crystal; space group; theory; remark; result; experiment
CoHgO₈Pu₂; Cmmm; HSE06; -; computed minimum direct band gap 1.99 eV; -
TbDyNBrCl2; C2/m; HSE06; 4f levels left out; computed minimum direct band gap 3.51 eV; -
C₂HgO₆Rb₂; C2/m; r2SCAN; -; "computed minimum direct band gap 1.49 eV; computed Eg (with SOC) 1.42 eV"; -
Tl2BaTiF8; P2/m; HSE06; -; "computed minimum direct band gap 4.16 eV; computed Eg (with SOC) 3.99 eV; computed Eg^dir (with SOC) 4.10 eV"; -
Aurivillius-phase BBN; -; HSE06; -; "computed minimum direct band gap 3.21 eV; computed Eg (with SOC) 2.82 eV; computed Eg^dir (with SOC) 3.15 eV"; band gap = 3.3 eV (tetragonal)
Cl₆CoZn₂; C2/c; HSE06; -; computed minimum direct band gap 4.73 eV; -
C₉H₁₄N₃O₁₀S₃Tb; P1̄; HSE06; 4f levels left out; computed minimum direct band gap 4.50 eV; -
AgF₄La; P4/mmm; HSE06; -; "computed minimum direct band gap 4.83 eV; computed Eg (with SOC) 4.68 eV; computed Eg^dir (with SOC) 4.68 eV"; -